Simulation summary

Task: estimate the ωB97M-V//ωB97X-D3(BJ) result for gaseous Bi(vinyl)2⁻ (anion of: divinylbismuth).
Answer: ground-state spin multiplicity 1

Task: estimate the ωB97M-V//ωB97X-D3(BJ) result for gaseous TaCl2Br2⁺ (cation of: dibromodichlorotantalum).
Answer: ground-state spin multiplicity 1

Task: estimate the ωB97M-V//ωB97X-D3(BJ) result for gaseous OsI2 (name: osmium diiodide).
Answer: ground-state spin multiplicity 5

Task: estimate the ωB97M-V//ωB97X-D3(BJ) result for gaseous AlCl(SH)⁻ (anion of: chloro(sulfanyl)aluminium).
Answer: ground-state spin multiplicity 1

Task: estimate the ωB97M-V//ωB97X-D3(BJ) result for gaseous Rh(PF3) (name: (trifluorophosphine)rhodium).
Answer: ground-state spin multiplicity 2

Q: What does ωB97M-V//ωB97X-D3(BJ) give for gaseous RuO2(SiH3O)2?
A: The ground-state spin multiplicity is 1.

Q: What does ωB97M-V//ωB97X-D3(BJ) give for gaseous Ir(Me-amd)(CO)⁺ (cation of: carbonyl(N,N'-dimethylacetamidinato)iridium)?
A: The ground-state spin multiplicity is 2.

Q: What does ωB97M-V//ωB97X-D3(BJ) give for gaseous PtCl(CO)⁺ (cation of: carbonylchloroplatinum)?
A: The ground-state spin multiplicity is 1.

Task: estimate the ωB97M-V//ωB97X-D3(BJ) result for gaseous Mo(CO)5(OH2)⁻ (in loosely held pieces, anion of: aquapentacarbonylmolybdenum).
Answer: ground-state spin multiplicity 2

Q: What does ωB97M-V//ωB97X-D3(BJ) give for gaseous Ni(EtCp)H⁻ (anion of: (ethylcyclopentadienyl)hydridonickel)?
A: The ground-state spin multiplicity is 2.

Q: What does ωB97M-V//ωB97X-D3(BJ) give for gaseous RhF2Cl (name: chlorodifluororhodium)?
A: The ground-state spin multiplicity is 3.

Task: estimate the ωB97M-V//PBE0-D3(BJ) result for gaseous In(dmae) (dmae: 2-dimethylaminoethoxo).
Answer: ground-state spin multiplicity 1

Task: estimate the ωB97M-V//ωB97X-D3(BJ) result for gaseous Al(NEtMe)2⁺ (cation of: bis(ethylmethylamido)aluminium).
Answer: ground-state spin multiplicity 1

Task: estimate the ωB97M-V//ωB97X-D3(BJ) result for gaseous Sn(acac)⁻ (anion of: (acetylacetonato)tin) (remark: a ground state's spin is unsure).
Answer: ground-state spin multiplicity 3

Q: What does ωB97M-V//ωB97X-D3(BJ) give for gaseous Au(CO)⁻ (anion of: carbonylgold)?
A: The ground-state spin multiplicity is 1.

Q: What does ωB97M-V//ωB97X-D3(BJ) give for gaseous Mo(SiHCl2)Cl4?
A: The ground-state spin multiplicity is 2.